Within AM05, GaReZn4 (space group F-43m) is found to have an E_f of 0.30 eV per atom.